First-principles data

a single Ir adatom at a B step (with a triangular microfacet), with Al in every second site of its edge, of Ir(111) | DFT-PBEsol (remark: the same calculation in r2SCAN+rVV10 missed its lab check on metal adatoms; the adatom is metastable, as it's lower once it enters or rearranges the surface; the added element's arrangement is assumed) | adsorption energy at the step's foot, from the free atom (negative if bound): -7.239 eV
amorphous mixed oxide of indium, gallium and zinc in the atomic proportions 2:1:3, Zn atom (bonded to 4 O; to 5 O without the defect; 2.25 Å from the defect) at interstitial H (charge +1; as a hydroxyl; nearest metals Zn at 2.3 Å, Zn at 2.3 Å, Zn at 2.7 Å, Zn at 2.7 Å and Ga at 2.8 Å) | LAK on r2SCAN geometries (remark: such values missed their lab check; a learned potential made the glass) | quadrupole coupling C_Q of ⁶⁷Zn: 18.2 MHz